With transition-state theory on ωB97M-V//r²SCAN+rVV10, we obtain for the reaction SiMe3(NEt2) → SiMe3* + NEt2* (with one of the surface's OH pulled off it and onto the Si, so that the unit has no bond to the surface; SiMe3(NEt2) = (diethylamino)trimethylsilane) on a-HfO₂ with an OH site density of 6.7 sites/nm² (10 Pa gas pressure, 1.19 nm² cell) (remark: r2SCAN+rVV10 missed its lab check on sticking probabilities; one patch of a glass that a learned potential made; with estimated vibrations) a log10 of the first-order rate constant for reaction of the adsorbed species, in s⁻¹, at 250 °C of -4.3.